At the PBE0-D3(BJ)/SMD//B3LYP-D4 level, aqueous cleavage of the Ge-O bond of Ge(OH)F2-OSiH3 (a cluster model of SiGe's oxide) by H2O2 with its O-O bond intact (explicit solvation by 3 further H2O, 1 mol dm⁻³ etchant, by an associative mechanism) (remark: this method missed its lab check; another of the molecules may react from a side branch more easily) shows an effective activation Gibbs energy at 25 °C (maximum rise above the lowest preceding minimum, reactants and off-path minima included) of 37.4 kJ mol⁻¹ and a per-bond log10 TST rate (rate in s⁻¹) for 1 M etchant at T = 25 °C of 6.2. At the HSE06 at r2SCAN's lattice level, O on N's site next to interstitial F in wurtzite GaN (P63mc) (charge 0, Cs symmetry) shows a shortest O–Ga bond length at the defect (72-site supercell, single k-point) of 1.850 Å and a shortest F–Ga bond length at the defect (72-site supercell, single k-point) of 1.891 Å. At the r2SCAN level, N hopping between interstitial positions in RuTi (#221) (remark: not checked against measurements) shows a 3D migration energy barrier Em without zero-point correction of 2.03 eV and a ZPE-corrected migration barrier for 3D diffusion of 2.00 eV. At the r2SCAN level, the recoil ejection of SiF from the surface of Si(111):Cl (1 Cl per top Si) after Cl → F exchange at 2.6 sites/nm² (SiF with 3 Si-Si bonds to the surface given a translational kick straight out along the normal, its Si starting 2.06 Å under the highest atom, in a 1.15 nm² cell at 0 K) (remark: this method missed its lab check on differences between elements' cohesive energies) shows an unrelaxed removal energy of neutral SiF (all atoms fixed) of 6.18 eV. According to HSE06 + one-dimensional multiphonon theory, O on the As site complexed with the Ga vacancy in ZB gallium arsenide (net magnetization 2 μB (q = 0), 1 μB (q = -1)) (remark: from an extrapolated curve; near or past the s-wave limit, so it only shows fast capture; such values missed their lab check badly, and real capture can be far faster) has a σp(T = 300 K) for direct multiphonon capture of a hole at a defect of charge -1 of 2.9e-13 cm², a σp(T = 150 K) for direct multiphonon capture of a hole at a defect of charge -1 of 7.2e-13 cm², a σp(T = 450 K) for direct multiphonon capture of a hole at a defect of charge -1 of 1.7e-13 cm², a hole trapping coefficient at 300 K via direct multiphonon emission, trap charge state -1 prior to capture of 4.5e-06 cm³/s and an apparent activation energy Eσ for hole capture at charge -1, from the cross-section near 300 K of -0.03 eV. According to r2SCAN ΔSCF, an O atom (bonded to 1 H at 0.97 Å, 1 Ti at 2.06 Å and 1 Ta at 2.13 Å; bonded to the added H; 2.0 Å into the amorphous Ta2O5 from the electrode's outer plane) at interstitial H (2.4 Å into the amorphous Ta2O5 from the electrode's outer plane) in a stack of amorphous Ta2O5 between TiN(001) electrodes with 5.2 more O per nm² (remark: atoms' shifts narrowly missed their lab check; one small model of the interface; the oxide's binding energies are probably too high) has a Fermi-level-referenced O 1s binding energy (calibrated with one measured line) of 531.63 eV. According to PBEsol on r2SCAN+rVV10 geometries, a freestanding (-111)-oriented monoclinic HfO2 (P21/c) thin film with a thickness of 6 cation layers (with 2 H2O taken up on each face, doped with 1 Si for Hf per 44 Å² cell, dopants in the middle layers) (remark: not checked against measurements; sensitive to the arrangement of H) has an absolute change on doping in the vacuum-level difference between the two faces of 0.06 eV. According to HSE06, V_O + S near the interface of a-Al2O3 on a-InGaZnO4 (within non-crystalline Al2O3, 0.6 Å from interface no. 1) (remark: one site in one model; the passivant doesn't stay bonded at the defect; includes a wider rearrangement of the stack; an unsure charge correction; its depth differs with its charge; this method missed its lab check) has an ε(+6/+4) − E_VBM, a-InGaZnO4 of 1.27 eV. At the r2SCAN + one-dimensional multiphonon theory with HSE06 coupling level, Ge on the Si site complexed with P on the Si site in β-silicon nitride (total magnetic moment 1 μB for q = 0 and 0 μB for q = -1, metastable configuration at q = 0) (remark: one charge is never the lowest (negative U); it has rearranged away from the named sites; one vibration describes it poorly; the carrier moves to other atoms on the way, and a lower barrier may exist; other routes probably dominate; such values missed their lab check badly, and real capture can be far faster) shows a σp(T = 300 K) for direct multiphonon capture of a hole at a defect of charge -1 of 2.7e-14 cm². At the PBEsol level, one W adatom on the Au(111) surface biaxially compressed by 1.5% (remark: not checked against measurements; the adatom is metastable, as it's lower once it enters or rearranges the surface) shows a hopping diffusion barrier E_hop along the lowest-barrier direction of 0.054 eV and an exchange diffusion barrier with a surface atom of 0.279 eV. At the PBEsol ΔSCF on r2SCAN+rVV10 geometries level, a C atom (bonded to 2 F and C) of intact adsorbed hexafluorobutadiene on clean (10-10)-oriented AlN surface (1.08 nm⁻² coverage) (remark: its lab check passed, but had no case like this; at best metastable, as a reacted form is lower; less sure, as electrons probably drifted into a level that the hole pulls down) shows a C 1s binding energy (referenced to the vacuum level of the adsorbate-free surface, calibrated to one measured line) of 294.56 eV. At the r2SCAN+rVV10 on rev-vdW-DF2 geometries level, an ordered monolayer of the phosphonic acid C7H9O3P (R-PO(OH)2 → RPO3H* + H*, R = benzyl, H* on a surface anion) on clean rutile TiO2(110) (areal density 3.49 nm⁻², 2-molecule supercell) (remark: this kind of calculation missed its lab check; sensitive to the slab's thickness; such changes were mostly too negative; protons moved, so the layer isn't quite the equation's product) shows a work function shift ΔΦ on coating (vacuum-level step, excluding band bending) of -1.52 eV. According to r2SCAN, Fe on the Ga site complexed with Ge on the Ga site in β-gallium oxide (lowest-energy configuration for each charge state) (remark: not checked against measurements) has a relaxation volume of the defect with charge +1, electron chemical potential at the VBM of 0.9 Å³ and a relaxation volume ΔV_rel of the +1 charge state, Fermi energy at the conduction band edge of 8.1 Å³. According to DD-PBE0 on HSE06 geometries, Hg on the Ge site in rutile germanium dioxide (charge +1, spin 1/2, about D2h symmetry, nucleus: Ge with 6 O at 1.84 to 1.92 Å, 2.96 Å from the atom with the most spin, mean of 2 alike) (remark: the isotropic part lacks core polarization) has an isotropic ⁷³Ge hyperfine constant of 2.42 MHz and a ⁷³Ge anisotropic hf coupling A_aniso (A∥ = A_iso + 2A_aniso) of -0.04 MHz. At the ωB97X-D3(BJ) level, the transition state of the gas-phase ligand exchange SiH(N(CH3)2)3 + SiH2Cl2 → SiCl(N(CH3)2)3 + SiH3Cl (singlet path) shows a forming Si–H bond length of 1.52 Å and a MBO of the forming Si–H bond of 0.64. According to CCSD(T)//ωB97X-D3(BJ), the gas-phase dissociative ionization e⁻ + InMe2(SiCl3) → InMe2⁺ + SiCl3 + 2 e⁻ (remark: not checked against measurements) has a thermodynamic energy threshold E_thr at 0 K of 8.70 eV. At the r2SCAN on HSE06 geometries level, a substitutional As impurity complexed with a native C interstitial in carbon (#227) (charge 0, spin 1/2, about Cs symmetry, nucleus: C with 4 C at 1.50 to 1.56 Å, 2.17 Å from the atom with the most spin, mean of 2 alike) (remark: its atoms moved far from the named sites) shows a Voronoi atomic spin population ρ of 0.034 electrons. According to rev-vdW-DF2//r2SCAN+rVV10, the etch step CCl4(g) → CCl3 (on 1 Sr) + Cl (on 2 Sr), where the CCl3 is held only through its Cl, with no bond from its C to the surface (CCl4 breaking its C-Cl bond) on (001)-oriented tetragonal SrTiO3 with a clean SrO-terminated surface (cell area 1.21 nm²) (remark: not checked against measurements) has a reactant adsorption energy before reaction (negative means binding) of -0.65 eV and a reaction energy of the same dissociation from separated reactants to the lowest-energy product found (bonding may differ from the equation) of 0.07 eV. According to rev-vdW-DF2, an ordered monolayer of the carboxylic acid C5H10O2 (R-COOH → RCOO* + ½ H2, R = butyl) on bare Pd(111) (5.09 molecules per nm², 1 per cell) (remark: r2SCAN+rVV10's magnetism here may be an artefact) has a n(gauche) for the tail bonds of 0 per cell, an average number of bonds between adsorbate and surface, Nb of 2 per molecule and a mean bonding distance between oxygen in the molecule and palladium in the surface of 2.09 Å. At the r2SCAN+rVV10 level, SiH3(NMe2) adsorbed on bare Ge(111), with adatoms and rest atoms (2×2) (molecular adsorption, coverage 0.60 nm⁻²) shows a shortest bond length between an N atom of the adsorbate and an Ge atom of the surface of 2.29 Å, a largest Si-N bond length change upon adsorption of 0.062 Å, a largest C-N bond length change upon adsorption of 0.024 Å and a largest Si-H bond length change upon adsorption of -0.010 Å. According to RPBE on r2SCAN geometries, the recoil ejection of Ni from the surface of clean Ni(111) surface (Ni given momentum along the outward surface normal, 9 Ni-Ni bonds to the rest of the surface, no atom above it, 0.62 nm² cell, 0 K) (remark: the same calculation in r2SCAN missed its lab check on differences between elements' cohesive energies) has a vertical dissociation energy for removing a neutral nickel atom at fixed geometry of 5.06 eV. According to PBEsol on HSE06 geometries, an O vacancy with added F (charge 0; spin moment 1 μB; 1.0 Å into the amorphous SiO2 from the interface at the Si face (0001) of 4H-SiC; nearest its centre are F at 0.1 Å, Si at 1.7 Å and Si at 2.2 Å) in a stack of SiO2 on the polar faces of 4H-SiC (remark: atoms' shifts narrowly missed their lab check; one small model of the interface) has an initial-state O 1s binding energy shift due to the defect, for a single atom 3.5 Å from the defect centre of 0.08 eV and an initial-state ΔBE(Si 2p) due to the defect (avg. of 2 atoms, 3.7 Å from defect center) of 0.04 eV. According to HSE06, an O vacancy with added H and F near the interface of amorphous SiO2 on amorphous InGaZnO4 (within non-crystalline SiO2, 1.6 Å from interface no. 1) (remark: one site in one model; one charge is only metastable; includes a wider rearrangement of the stack; this method missed its lab check) has an ε(+2/0) − E_VBM, a-InGaZnO4 of 3.61 eV. At the B3LYP-D4/C-PCM level, solution-phase (water) cleavage of Si-H in cluster SiH(CH3)2-H representing H-rich SiC or SiCO, by OH⁻ (explicit solvation by 3 further H2O, 1 mol dm⁻³ etchant, by an associative mechanism) (remark: this method missed its lab check) shows a Gibbs free energy increase at 25 °C between the two points that define the ωB97M-V barrier of 99.5 kJ mol⁻¹.